crystal  system  functional  remark  length of the O–Si bond [angstrom]  O–Al bond length to the adsorbate [angstrom]
(101)-oriented α-cristobalite SiO2 with a single-silanol surface concentration of 4.9 × 10¹⁴ cm⁻²  surface O atom (bonded to Si, and to Al of the adsorbate; 0.3 Å below the adsorbate-free surface's top heavy atom) beside the adsorbed product of the step O-SiMe3* + [AlMe2(OiPr)]2 → O-Al2Me3(OiPr)2* + SiMe4 (earlier: SiMe3(NMe2) binds at O-H and loses NMe2 as HNMe2), adsorbed at an areal density of 0.61/nm²  r2SCAN+rVV10  the product may have lower forms  1.59  1.72